Simulation summary

Calculations on Fe6SiGe (P4/mmm) (spins ferromagnetic) with rMGGAC yield a magnetization M of 1.74 μ_B/atom.